Computed values

LAK + Boltzmann transport with a constant mean free path gives Ni₂Ga [P6₃/mmc, no. 194] (at the r2SCAN equilibrium geometry) (remark: not checked against measurements; the lattice has imaginary phonons at 295 K in one or more functionals) a transverse Lorentz-force magnetoresistance Δρ/ρ (mean over three axes, B × MFP = 100 T nm) of 0.39 %, a transverse Lorentz-force magnetoresistance Δρ/ρ (mean over three axes, B × MFP = 1000 T nm) of 16 %, an orbital contribution to the longitudinal magnetoresistance at Bλ = 100 T nm, averaged over x, y and z of 0.14 % and an orbital contribution to the longitudinal magnetoresistance at Bλ = 1000 T nm, averaged over x, y and z of 3.9 %.
HSE06 + Boltzmann transport with a constant mean free path gives BaPdGe₃ [I4mm, no. 107] (at the r2SCAN equilibrium geometry) (remark: not checked against measurements) a transverse Lorentz-force magnetoresistance Δρ/ρ (mean over three axes, B × MFP = 100 T nm) of 1.5 %, a transverse Lorentz-force magnetoresistance Δρ/ρ (mean over three axes, B × MFP = 1000 T nm) of 43 %, an orbital contribution to the longitudinal magnetoresistance at Bλ = 100 T nm, averaged over x, y and z of 0.73 % and an orbital contribution to the longitudinal magnetoresistance at Bλ = 1000 T nm, averaged over x, y and z of 15 %.
PBEsol + Boltzmann transport with a constant mean free path gives PtPb3Bi [P42/mnm] (r2SCAN structure) (remark: not checked against measurements; without dispersion, so weakly bound layers or chains may lie too far apart) a transverse Lorentz-force magnetoresistance Δρ/ρ (mean over three axes, B × MFP = 100 T nm) of 6.1 %, a transverse Lorentz-force magnetoresistance Δρ/ρ (mean over three axes, B × MFP = 1000 T nm) of 110 %, an orbital contribution to the longitudinal magnetoresistance at Bλ = 100 T nm, averaged over x, y and z of 2.8 % and an orbital contribution to the longitudinal magnetoresistance at Bλ = 1000 T nm, averaged over x, y and z of 34 %.
LAK + Boltzmann transport with a constant mean free path gives LiCaGe₂ [Pnma, no. 62] (crystal structure from r2SCAN, cell edges b, a, c in order of increasing length) (remark: not checked against measurements) a transverse Lorentz-force magnetoresistance Δρ/ρ (mean over three axes, B × MFP = 100 T nm) of 0.52 %, a transverse Lorentz-force magnetoresistance Δρ/ρ (mean over three axes, B × MFP = 1000 T nm) of 19 %, an orbital contribution to the longitudinal magnetoresistance at Bλ = 100 T nm, averaged over x, y and z of 0.18 % and an orbital contribution to the longitudinal magnetoresistance at Bλ = 1000 T nm, averaged over x, y and z of 5.0 %.